First-principles data

Compound; Space group; Functional; D(E) averaged from about 0.2 eV below to about 0.2 eV above E_F [states/eV per atom]
Hf2AlTiC4; Pmmm; PBE; 0.327